Calculated properties

Co1 Cu8 Fe1 Pt6 [P-1] / PET-OMat-S (machine-learned potential) / average volume per atom 13 Å³/atom
ordered Hf0.25Zr1.75S [Cm] / DFT-PBEsol / average volume per atom 20 Å³/atom